| compound | space group | theory | result |
|---|---|---|---|
| ordered Mg0.75Zn0.25O | Cmmm | r2SCAN meta-GGA | nearest neighbours (Mg–O) 2.09 Å; nearest neighbours (Zn–O) 2.13 Å |
| Ruddlesden-Popper Cu2F7K3 | - | r2SCAN+U | nearest neighbours (Cu–F) 1.89 Å; nearest neighbours (K–F) 2.62 Å |